Calculated properties

| compound | system | functional | remark | result |
|---|---|---|---|---|
| Ru (0001), bare | reaction Ti(NMe2)4 → Ti(NMe2)3* + NMe2* (Ti(NMe2)4 = tetrakis(dimethylamido)titanium) at a full inhibitor layer of acetylacetone (enol) (bound by Hacac → C5H7O2* + ½ H2; 2.5 per nm²), 1.57 nm² periodic slab, gas held at 10 Pa | transition-state theory on rev-vdW-DF2//r2SCAN+rVV10 | not checked against measurements; from a constrained structure, not a true saddle; the inhibitors move aside, over an unknown barrier; with estimated vibrations | log10(k/s⁻¹) from the adsorbed state at 250 °C -14.3 |
| adsorbed N(CH<sub>3</sub>)<sub>2</sub> on the Al/Sc-terminated (111) surface of Al<sub>3</sub>Sc | 1.16 nm² surface supercell | optB88-vdW//rev-vdW-DF2 | not checked against measurements | adlayer formation energy per adsorbate at 0.9 nm⁻², from CH<sub>4</sub>(g), NH<sub>3</sub>(g) and H<sub>2</sub>(g) 1.00 eV; adlayer formation energy per adsorbate at 1.7 nm⁻², from CH<sub>4</sub>(g), NH<sub>3</sub>(g) and H<sub>2</sub>(g) 0.96 eV; adlayer formation energy per adsorbate at 2.6 nm⁻², from CH<sub>4</sub>(g), NH<sub>3</sub>(g) and H<sub>2</sub>(g) 0.97 eV; adlayer formation energy per adsorbate at 3.4 nm⁻², from CH<sub>4</sub>(g), NH<sub>3</sub>(g) and H<sub>2</sub>(g) 0.97 eV; adlayer formation energy per adsorbate at 4.3 nm⁻², from CH<sub>4</sub>(g), NH<sub>3</sub>(g) and H<sub>2</sub>(g) 1.12 eV; adlayer formation energy per adsorbate at 5.2 nm⁻², from CH<sub>4</sub>(g), NH<sub>3</sub>(g) and H<sub>2</sub>(g) 1.18 eV |
| W6 cluster adsorbed on the clean (-111) surface of monoclinic HfO<sub>2</sub> | lowest-energy geometry found, no chemical reaction with the support | HSE06+D3(BJ)//r2SCAN+rVV10 | the same calculation in r2SCAN+rVV10 missed its lab check; rests on an intact structure that is metastable against reacting with the surface; the program warned about an electronic state | energy per atom to break the cluster up completely into isolated adatoms on the surface 3.08 eV; reaction energy for dissociation into adsorbed fragments of 4 and 2 atoms 4.19 eV |
| non-crystalline In–Ga–Zn oxide with [In]:[Ga]:[Zn] = 3:1:2 | In atom (neighbours O at 2.11, 2.14, 2.15, 2.22, 2.31 and 2.44 Å; nearest metal Ga at 3.03 Å; 2.78 Å from the defect) at interstitial H (charge +1; as a hydroxyl; nearest metals In at 2.6 Å, In at 2.7 Å, In at 2.8 Å, Ga at 2.8 Å and In at 2.9 Å) | HSE06 ΔSCF on r2SCAN geometries | not checked against measurements; a learned potential made the glass; without the cell's charged background, about 0.2 eV higher per unit of positive charge | E<sub>B</sub>(In 3d) − ⟨E<sub>B</sub>(In 3d, defect-free film)⟩ 0.32 eV |
| (2×1)-reconstructed Si(100) with each dimer capped by one NH<sub>2</sub> and one H (NH<sub>2</sub> groups all on the same side of the row) | butanethiol adsorbed, 1.18 nm² surface unit cell | transition-state theory on HSE06-D3(BJ)//r2SCAN+rVV10 | not checked against measurements | Arrhenius parameter E<sub>a</sub> of molecular desorption at 250 °C 0.50 eV; log10 of the rate coefficient for molecular desorption in s⁻¹ at 150 °C 10.5; log10 of the rate coefficient for molecular desorption in s⁻¹ at 250 °C 11.7; log10 of the rate coefficient for molecular desorption in s⁻¹ at 350 °C 12.4; log10 of the rate coefficient for molecular desorption in s⁻¹ at 450 °C 13.0 |
| a-SiO<sub>2</sub> (4.1 OH/nm²) | reaction O-H* + RuO4 → O-RuO3(OH)* at a full inhibitor layer of (dimethylamino)trimethylsilane (bound by SiMe3(NMe2) + H* → SiC3H9* + C2H7N; 2.8 per nm²), 1.45 nm² surface unit cell | r2SCAN+rVV10 | one patch of a glass that a learned potential made; the slab has a lower form | min of the two reacting H-O distances at the TS 1.10 Å; reacting H-O distance at the transition state (longer of two) 1.37 Å; d(Ru–O) of the reacting pair at the TS 2.19 Å |
| C2H4 adsorbed on amorphous Al2O3 with 7.2 OH per nm² | coverage 0.90 per nm², intact | r2SCAN+rVV10 | one small patch, and a learned potential made the glass; the surface is metastable, as it has a lower form | net Bader charge of the adsorbate 0.02 e; vacuum-level change caused by the adsorbate -0.22 eV |
| SiO<sub>2</sub>-covered Si(001) | Si dangling bond (backed by three O) (charge +1; 3.4 Å into the amorphous SiO2 from the interface; nearest its centre are Si at 0.0 Å, O at 1.6 Å and O at 1.6 Å) in a stack | PBEsol on HSE06 geometries | atoms' shifts narrowly missed their lab check; one small model of the interface | defect-induced O 1s core-level binding energy shift (initial-state approximation, single atom at 3.6 Å from the defect centre, higher-valued of 2 groups there) 1.44 eV; defect-induced initial-state O 1s core-level shift for one atom 3.8 Å from the defect center 0.73 eV; defect-induced initial-state O 1s core-level shift for one atom 3.9 Å from the defect center 1.00 eV; defect-induced initial-state O 1s core-level shift for one atom 4.2 Å from the defect center 0.75 eV |